Hf3MoC2N2 (R-3m, #166) by PET-OMat-S (machine-learned potential) => bulk modulus 258 GPa
C2H6N10S2 (P-1, #2) by rVV10 => bulk modulus 24 GPa
CaNi2Pd2Pb6 (Amm2) by PBEsol => bulk modulus 73 GPa
CaCoF5 (Immm, #71) by SevenNet-0 (machine-learned potential) => bulk modulus 48 GPa